DFT results

formula	space group	method	ΔH_mix relative to TiO₂ (P42/mnm) and SnO₂ (P42/mnm) [meV atom⁻¹]
TiSnO₄	I4₁md	rigid-ion Morse (force field)	10.70